We ran rev-vdW-DF2 on NbBSe (space group R-3m) (remark: doubtful: it includes the strain energy of another functional's geometry) and found that its formation energy from the elements is -0.83 eV per atom.
When URuIn5 (space group P4/mmm) is calculated with PBEsol (remark: not the ground state), the calculated density is 9.740 g/cm³, the mean nearest-neighbour (NN) spacing is 2.860 angstrom, the a is 4.615 angstrom, the unit-cell parameter c is 7.310 angstrom and the average distance from the In site to its first coordination shell is 3.129 angstrom.
We ran r2SCAN on Al3Sc2In2N7 (space group I4/mmm) and found that its CBM effective mass is 0.35 m0.
We ran r2SCAN on HfZrB (space group P2/m) (+0.8% biaxial strain in the (001) plane) and found that its a is 5.561 angstrom, its unit-cell edge length b is 3.206 angstrom, its unit-cell parameter c is 11.43 angstrom, its calculated density is 9.265 g/cm³, its mean nearest-neighbour (NN) spacing is 2.482 angstrom and its shortest Zr–neighbor distance in the first coordination shell is 2.525 angstrom.